According to rev-vdW-DF2, Al–Cl bond scission in AlCl* to give Al* and Cl* on Al-terminated NiAl(100) (remark: this method missed its lab check) has an activation barrier from the adsorbed reactant of 0.47 eV and an energy of the transition state relative to the gas-phase reactant of -2.17 eV. According to r2SCAN molecular dynamics, the recoil ejection of GeH from the surface of Ge(100)(2×1) with every dimer capped by SH on one atom and H on the other, the SH groups all on the same side of the row (single 7.901 eV recoil event, entire GeH fragment knocked perpendicularly away from the surface, initially held by 3 Ge–Ge bonds with its Ge atom 2.34 Å lower than the highest atom, lateral cell area 1.28 nm², 0 K) has a force pulling the GeH back (at 126.38 fs) of 0.70 eV/Å, a force pulling the GeH back (at 156.99 fs) of 0.42 eV/Å, a force pulling the GeH back (at 190.96 fs) of 0.34 eV/Å and a force pulling the GeH back (at 228.43 fs) of 0.24 eV/Å. At the PBEsol + harmonic transition-state theory on rescaled r2SCAN geometries and vibrations level, interstitial S (Sᵢ) diffusion in titanium disilicide (space group Fddd, no. 70) (stable configuration: substitutional S plus the Si it ejects, parallel to [001], the direction of highest diffusivity, shortest cell edge a, longest c) (remark: not checked against measurements; the lowest interstitial has a host atom off its site, which may take a high barrier to reach; most of the impurity would be trapped at vacancies, so a measured diffusivity would be lower) shows a log10 of the diffusivity in m²/s (400 °C) of -14.3, a log10 of the diffusivity in m²/s (800 °C) of -11.6 and a log10 of the diffusion prefactor D0 in m²/s (400 °C) of -6.9. According to ωB97M-V/SMD//B3LYP-D4, Si-H bond cleavage in SiH(GeH₃)(OH)-H (a cluster model of SiGe) by F⁻ in aqueous solution (1 M etchant, 3 more waters treated explicitly, associative channel) (remark: this method missed its lab check; no saddle was found, so a constrained structure stands in for it) has a Gibbs energy of the first transition state relative to the separated reactants (Si-F forms, 25 °C) of 47.3 kJ/mol and a Gibbs energy of the second transition state relative to the separated reactants (Si-H breaks, 25 °C) of 82.1 kJ/mol.